compound & theory & d_min(Cl–Ru), adsorbate Cl to surface Ru [Å] & d_min(B–Ru), adsorbate B to surface Ru [Å] & length of the Cl–B bond in the adsorbed state [Å] \\
\hline
BCl3/Ru(0001) & rev-vdW-DF2 & 2.45 & 2.35 & 1.91 \\